First-principles data

Crystal & Space group & Case & Theory & Remark & Result \\
\hline
alpha-Al2O3 & R-3c & Si on Al's site next to a vacancy of Al, charge 0, spin 1, about C1 symmetry, nucleus: O with 3 Al at 1.77 to 1.85 Å, 3.11 Å from the atom with the most spin & r²SCAN on HSE06 geometries & in a test radical the isotropic part was over 25% off the all-electron value & isotropic ¹⁷O hyperfine constant A$_{iso}$ -12.0 MHz; electron–nuclear dipolar coupling constant T for ¹⁷O (A∥ = A$_{iso}$ + 2T) -10.1 MHz \\
ordered Hf$_{0.5}$Zr$_{0.5}$O$_2$ & #7 & C$_\text{O}$–V$_\text{O}$ center, polar orthorhombic phase, Hf and Zr in alternate (001) planes, charge +1, spin 1/2, on the O site with 2 Hf and 2 Zr at a mean 2.19 Å and the O site with 2 Hf and 2 Zr at a mean 2.19 Å, about C1 symmetry, nucleus: O with 2 Hf at 2.03 to 2.21 Å and 1 Zr at 2.11 Å, 2.53 Å from the atom with the most spin & HSE06 hybrid DFT & this charge is never the stable one & isotropic ¹⁷O hyperfine constant A$_{iso}$ -38.1 MHz; electron–nuclear dipolar coupling constant T for ¹⁷O (A∥ = A$_{iso}$ + 2T) -11.8 MHz; ¹⁷O quadrupolar coupling constant C$_Q$ 1.92 MHz; η$_Q$ 0.21; net unpaired spin inside the atomic Voronoi polyhedron 0.075 electrons; N$_s$↑ − N$_s$↓ in the atom's PAW sphere 0.005 electrons \\
ZnGaInO$_4$ & #10 & Sn$_\text{In}$–V$_\text{In}$ center, Ga and Zn ordered in rows, charge -1, spin 1/2, on the In site with 6 O at a mean 2.19 Å and the In site with 6 O at a mean 2.19 Å, about C1 symmetry, nucleus: O with 1 Zn at 2.02 Å and 2 In at 2.23 Å, with the most spin & HSE06 hybrid DFT & - & isotropic ¹⁷O hyperfine constant A$_{iso}$ -50.4 MHz; electron–nuclear dipolar coupling constant T for ¹⁷O (A∥ = A$_{iso}$ + 2T) -133 MHz; ¹⁷O quadrupolar coupling constant C$_Q$ -14.6 MHz; η$_Q$ 0.02; net unpaired spin inside the atomic Voronoi polyhedron 0.926 electrons; N$_s$↑ − N$_s$↓ in the atom's PAW sphere 0.013 electrons \\
zincite (ZnO) & - & N$_\text{O}$–N$_\text{O}$ center, charge -1, spin 1/2, about Cs symmetry, nucleus: O with 4 Zn at 1.97 to 2.00 Å, 3.25 Å from the atom with the most spin, mean of 2 alike & r²SCAN on HSE06 geometries & in a test radical the isotropic part was over 25% off the all-electron value & isotropic ¹⁷O hyperfine constant A$_{iso}$ -4.28 MHz; electron–nuclear dipolar coupling constant T for ¹⁷O (A∥ = A$_{iso}$ + 2T) -3.02 MHz \\
low quartz (SiO$_2$) & - & P$_\text{Si}$–H$_\text{i}$ center, charge -1, spin 1/2, about C1 symmetry, nucleus: O with 1 Si at 1.59 Å and 1 P at 1.72 Å, 1.72 Å from the atom with the most spin & DD-PBE0 on HSE06 geometries & this charge is never the stable one & isotropic ¹⁷O hyperfine constant A$_{iso}$ -71.9 MHz; electron–nuclear dipolar coupling constant T for ¹⁷O (A∥ = A$_{iso}$ + 2T) -9.85 MHz; ¹⁷O quadrupolar coupling constant C$_Q$ -5.86 MHz; net unpaired spin inside the atomic Voronoi polyhedron 0.070 electrons \\
beta-Ga$_2$O$_3$ & - & O$_\text{i}$ center, charge +1, spin 1/2, about C1 symmetry, nucleus: O with 3 Ga at 1.84 to 1.94 Å, 2.54 Å from the atom with the most spin & PBEsol on HSE06 geometries & - & isotropic ¹⁷O hyperfine constant A$_{iso}$ -9.35 MHz; electron–nuclear dipolar coupling constant T for ¹⁷O (A∥ = A$_{iso}$ + 2T) -9.22 MHz; ¹⁷O quadrupolar coupling constant C$_Q$ 5.14 MHz; net unpaired spin inside the atomic Voronoi polyhedron 0.056 electrons \\
rutile TiO$_2$ & - & Al$_\text{Ti}$ center, charge +1, spin 1, about Cs symmetry, nucleus: O with 2 Ti at 1.90 to 2.01 Å and 1 Al at 1.91 Å, 2.68 Å from the atom with the most spin & DD-PBE0 on HSE06 geometries & - & isotropic ¹⁷O hyperfine constant A$_{iso}$ -5.71 MHz; electron–nuclear dipolar coupling constant T for ¹⁷O (A∥ = A$_{iso}$ + 2T) 2.53 MHz; net unpaired spin inside the atomic Voronoi polyhedron 0.056 electrons \\
m-HfO$_2$ & - & Si$_\text{Hf}$ center, charge -1, spin 1/2, about C1 symmetry, nucleus: O with 3 Hf at 2.05 to 2.15 Å, 2.74 Å from the atom with the most spin & DD-PBE0 on HSE06 geometries & - & isotropic ¹⁷O hyperfine constant A$_{iso}$ -29.9 MHz; electron–nuclear dipolar coupling constant T for ¹⁷O (A∥ = A$_{iso}$ + 2T) -2.98 MHz; ¹⁷O quadrupolar coupling constant C$_Q$ -0.85 MHz; net unpaired spin inside the atomic Voronoi polyhedron 0.036 electrons \\
Si$_2$N$_2$O & #36 & Zn$_\text{Si}$ center, charge +1, spin 3/2, about C1 symmetry, nucleus: O with 2 Si at 1.61 to 1.64 Å, 2.64 Å from the atom with the most spin & PBEsol on HSE06 geometries & not fully relaxed & isotropic ¹⁷O hyperfine constant A$_{iso}$ -2.45 MHz; electron–nuclear dipolar coupling constant T for ¹⁷O (A∥ = A$_{iso}$ + 2T) -1.68 MHz; ¹⁷O quadrupolar coupling constant C$_Q$ -4.63 MHz; net unpaired spin inside the atomic Voronoi polyhedron 0.030 electrons \\
alpha-quartz GeO$_2$ & - & V$_\text{Ge}$ center, charge -3, spin 1/2, about C1 symmetry, nucleus: O with 2 Ge at 1.74 to 1.75 Å, 2.95 Å from the atom with the most spin & PBEsol on HSE06 geometries & this charge is never the stable one; another electronic state than HSE06's & isotropic ¹⁷O hyperfine constant A$_{iso}$ 1.28 MHz; electron–nuclear dipolar coupling constant T for ¹⁷O (A∥ = A$_{iso}$ + 2T) -0.50 MHz; ¹⁷O quadrupolar coupling constant C$_Q$ -7.40 MHz; net unpaired spin inside the atomic Voronoi polyhedron 0.000 electrons \\
baddeleyite (ZrO$_2$) & - & C$_\text{O}$ center, charge -1, spin 1/2, on the O site with 4 Zr at a mean 2.21 Å, about C1 symmetry, nucleus: O with 3 Zr at 2.05 to 2.17 Å, 2.96 Å from the atom with the most spin & DD-PBE0 on HSE06 geometries & this charge is never the stable one & isotropic ¹⁷O hyperfine constant A$_{iso}$ -6.47 MHz; electron–nuclear dipolar coupling constant T for ¹⁷O (A∥ = A$_{iso}$ + 2T) -3.53 MHz; ¹⁷O quadrupolar coupling constant C$_Q$ -0.65 MHz; net unpaired spin inside the atomic Voronoi polyhedron 0.023 electrons \\
bixbyite In$_2$O$_3$ & #206 & Fe$_\text{In}$ center, charge +2, spin 3/2, on the In site with 6 O at a mean 2.18 Å, about S6 symmetry, nucleus: O with 1 Fe at 1.91 Å and 3 In at 2.25 to 2.33 Å, 1.91 Å from the atom with the most spin, mean of 6 alike & PBEsol on HSE06 geometries & - & isotropic ¹⁷O hyperfine constant A$_{iso}$ -3.12 MHz; electron–nuclear dipolar coupling constant T for ¹⁷O (A∥ = A$_{iso}$ + 2T) 3.73 MHz; ¹⁷O quadrupolar coupling constant C$_Q$ -4.93 MHz; net unpaired spin inside the atomic Voronoi polyhedron 0.044 electrons \\
HfSiO4 & I41/amd & vacancy of O next to interstitial H, charge -2, spin 1/2, about C1 symmetry, nucleus: O with 1 Si at 1.72 Å and 2 Hf at 2.09 to 2.21 Å, 3.79 Å from the atom with the most spin & r²SCAN on HSE06 geometries & in a test radical the isotropic part was over 25% off the all-electron value & isotropic ¹⁷O hyperfine constant A$_{iso}$ -26.1 MHz; electron–nuclear dipolar coupling constant T for ¹⁷O (A∥ = A$_{iso}$ + 2T) -2.70 MHz \\